Computed values

formula  method  remark  result
SrTi₀.₂₅Hf₀.₇₅O₃/CaZrO₃, strained to KTaO₃ (001)  a dielectric-dependent hybrid + spin-orbit coupling  -  hole barrier from the first layer into the second 0.154 eV; theoretical first layer's gap 4.924 eV; theoretical second layer's gap 6.178 eV
PtGe₂ on CdS(101̄0)  r2SCAN with HSE06 band edges  this method failed a lab check: a barrier's change between two contacts on one III–V crystal; this method failed a lab check: a barrier's change between two nitrides or other such compounds on Si or Ge  electron barrier 0.39 eV; hole barrier 1.77 eV
cubic ZnS(110) on monoclinic ZnSiO₃(100)  r2SCAN+rVV10  -  shortest distance across 1.96 Å
CoSi₂ on InAlP₂(110)  r2SCAN meta-GGA  -  interface energy 1.50 J/m²
face-centered cubic Ac(111) on orthorhombic HfTe₅(010)  r2SCAN+rVV10  -  work of separation 1.65 J/m²; shortest distance across 3.17 Å; contact potential -1.36 eV
W on O-terminated diamond(110)  r2SCAN with HSE06 band edges  this method failed its lab check  electron barrier 3.01 eV; hole barrier 2.29 eV
cubic BeS(110)/cubic SrTiO₃(110) stack  r2SCAN+rVV10 with HSE06 band edges  -  valence offset (film less substrate) 1.32 eV; conduction offset (film less substrate) 2.06 eV
orthorhombic Ba₂ZnSb₂(010) on tetragonal CsAuCl₃(112)  r2SCAN+rVV10  -  work of separation 0.81 J/m²; shortest distance across 2.99 Å; interface dipole -2.88 eV
Pm-3n V3Si(100) on I4/mcm CuAl2(101)  r2SCAN+rVV10  -  work of separation 3.85 J/m²; shortest distance across 2.46 Å; contact potential -0.87 eV
solid solution of boron in cobalt at a temperature of 700 K  r2SCAN meta-GGA  -  free energy of segregation to grain boundaries -2.164 eV; segregation energy at the deepest site -2.211 eV; volume added per dissolved atom 5.917 Å³
In₀.₇₅Ga₀.₂₅As₀.₈₇₅P₀.₁₂₅/In₀.₂₅Al₀.₀₆₂₅Ga₀.₆₈₇₅As, strained to InP (001)  HSE06 + spin-orbit coupling  -  electron barrier from the first layer into the second 0.197 eV; hole barrier from the first layer into the second -0.040 eV; theoretical first layer's gap 0.565 eV; theoretical second layer's gap 0.722 eV
Hg₀.₁₈₇₅Cd₀.₈₁₂₅Se₀.₀₆₂₅Te₀.₉₃₇₅/Cd₀.₄₃₇₅Hg₀.₅₆₂₅Te, strained to CdTe (110)  HSE06 + spin-orbit coupling  -  electron barrier from the first layer into the second -0.317 eV; hole barrier from the first layer into the second -0.205 eV; theoretical first layer's gap 0.838 eV; theoretical second layer's gap 0.316 eV
I-42d MgGeP2(110) on F-43m AlP(110)  r2SCAN+rVV10  -  work of separation 2.01 J/m²; shortest distance across 2.33 Å; interface dipole -0.32 eV
P63mc GaN(11-20) on P-43m Cu3TaSe4(110)  r2SCAN+rVV10 with HSE06 band edges  -  valence offset (film less substrate) -0.88 eV; conduction offset (film less substrate) -0.07 eV
amorphous SiO₂/largely crystalline HfO₂ with a mixed oxide layer of 50% Pr and 50% W  r2SCAN meta-GGA  a learned potential made the glass  threshold shift -0.408 V; added thickness 3.567 Å; energy per cation from its crystalline oxide -0.284 eV
Pnma YScO3(001) on C2/m Gd3BiO3(100)  r2SCAN+rVV10  -  work of separation 1.99 J/m²; shortest distance across 2.16 Å; interface dipole -0.31 eV